Computed values

Q: What does evGW@r2SCAN give for ordered In$_{0.2}$Ga$_{0.8}$P in I-4m2, no. 119?
A: The calculated direct gap E$_g$,dir is 2.247 eV.

Q: What does HSE06+D3(BJ) give for VCu$_2$S$_4$ in P-42m, no. 111 (+2.4% biaxial strain in the (001) plane)?
A: The calculated VBM–CBM gap is 0.00 eV.